{"formula": "SrAgIn₂", "sg": "R3m, no. 160", "xc": "r²SCAN", "ΔH_f [eV per atom]": -0.4}
{"formula": "MgZnGa", "sg": "F4̄3m, no. 216", "xc": "PET-OMAD-S (machine-learned potential)", "ΔH_f [eV per atom]": -0.1}